compound & symmetry & theory & DOS within ~0.4 eV of E$_{F}$ [states/eV per atom] \\
\hline
Pt4Cu5Al3 & P3m1 & r2SCAN+rVV10 & 0.319 \\